Simulation summary

We ran DFT (r2SCAN) on an O atom (bonded to 3 In and 1 Zn; 3.90 Å from the defect) at an O vacancy (charge +2; the missing O was bonded to 2 In, 1 Ga and 1 Zn; nearest metals Zn at 1.9 Å, Ga at 2.0 Å, In at 2.3 Å, In at 3.1 Å and In at 3.6 Å) in low-density a-InGaZnO4 model with ρ = 5.24 g·cm⁻³ (remark: such values missed their lab check; a learned potential made the glass; includes a lasting rearrangement of the glass) and found that its ¹⁷O quadrupolar coupling constant C_Q is 2.34 MHz and its asymmetry parameter η of the electric field gradient tensor is 0.45.